Simulation summary

Calculations on the (10-1) surface of C8H12Li2N2O13 [P21/m, #11] (outermost layer LiO2, subsurface H6O2) with r2SCAN+rVV10 yield an outward relaxation of surface O atoms relative to the slab center of -0.24 Å and an outward relaxation of surface Li atoms relative to the slab center of -0.25 Å.